Computed values

Ga7BN8 (space group Cm), Cr at the Ga position, site 4b at 0.34 0.24 0.17
functional: HSE06
(+2/+1) charge transition level above the VBM: 0.49 eV
(+2/+1) charge transition level below the CBM: 2.94 eV
(+1/0) charge transition level above the VBM: 1.54 eV
(+1/0) charge transition level below the CBM: 1.88 eV
(0/-1) charge transition level above the VBM: 2.93 eV
(0/-1) charge transition level below the CBM: 0.50 eV

Ta5S8(711) slab (space group C2/m), terminated by 4 S over 5 Ta
functional: r2SCAN+rVV10
directionally averaged tensile surface stress: 0.5 N/m

ScRuSi (space group P-62m), (10-10) surface, ending in Sc over Si
functional: r2SCAN
work function Φ: 3.94 eV

AlGaIr2Co2Ti2(001) slab (space group P-4m2), terminated by half a plane of TiGa over CoIr
functional: r2SCAN
directionally averaged tensile surface stress: 3.6 N/m

4H-SiC, migration of the Ag interstitial, charge state +1
functional: HSE06
remark: this method missed its lab check
hopping barrier within the (0 0 1) plane: 0.46 eV

Sn2Cu5S7(20-1) slab (space group C2), terminated by S over Cu and S
functional: r2SCAN
work function Φ: 5.85 eV

Ag2PbIrBr8 (space group P2/m)
functional: r2SCAN+rVV10
net magnetization: 0.03 Bohr magnetons per atom

AgVTeO5 (space group P21/c), (010) surface, ending in Ag (out of AgO) over O (out of AgO), O, V, O, Te, O and O
functional: r2SCAN
Ag surface-atom displacement along the outward normal, referenced to the slab center: -0.81 Å

α-quartz SiO2 (space group P3221), Ge on Si's site next to N on O's site
functional: r2SCAN
binding energy Eb (Ge_Si^{×} + N_O^{×} -> (Ge_Si–N_O)^{×}, energy released on pairing): 0.32 eV

rutile (TiO2), Ag at the Ti position
functional: r2SCAN with HSE06 band edges
number of unpaired electrons per defect of charge +1: 0.00
number of unpaired electrons per defect of charge 0: 1
number of unpaired electrons per defect of charge -2: 1
number of unpaired electrons per defect of charge -3: 0.00

wurtzite AlN, migration of the Zn interstitial, charge state +2
functional: CCSD(T) embedded in RPA+
remark: this method missed its lab check
hopping barrier within the (0 0 1) plane: 0.94 eV

MoAl2O6 (space group P42/mnm), Sm at the Mo position
functional: r2SCAN with HSE06 band edges
remark: further charges may be stable
number of unpaired electrons outside 4f shells in charge state -2: 1
number of unpaired electrons outside 4f shells in charge state -3: 0.00

h-BN (space group P63/mmc), pair made of B on the N site and C at the N position
functional: r2SCAN
binding energy Eb (B_N^{×} + C_N^{×} -> (B_N–C_N)^{×}, energy released on pairing): 0.88 eV
binding energy Eb (B_N^{×} + C_N′ -> (B_N–C_N)′, energy released on pairing): 0.23 eV
binding energy Eb (B_N′ + C_N′ -> (B_N–C_N)′′, energy released on pairing): -1.11 eV

Sn3Zn3Cu6Se4S8(010) slab (space group Cm), terminated by Cu2S2 (out of Cu6S6) over Zn3Sn3Se4S2
functional: r2SCAN
work function Φ: 5.44 eV

TaAg3Te2Se2(001) slab (space group Cmm2), terminated by half a plane of Ag over 2 Se, from the bulk band edges
functional: HSE06
EA: 2.48 eV

SnCrO4(010) slab (space group P21/c), terminated by O over O and CrSn
functional: r2SCAN
sphere-integrated magnetic moment of the topmost chromium atoms: 1.01 μB